First-principles data

| Crystal | Space group | Theory | Relative change in magnetic moment per unit volumetric strain, (dM/M)/(dV/V) | Bulk modulus [GPa] |
|---|---|---|---|---|
| Ti4Mn3Ru intermetallic | Pmmm | r²SCAN | 4.74 | 109 |
| GdIn intermetallic | P4/mmm | r²SCAN | 0.06 | 57.1 |
| FeRhPdCu intermetallic | F-43m | r²SCAN | 0.25 | 197 |
| SrCa2Y intermetallic | P4/mmm | r²SCAN | 0.56 | 18.5 |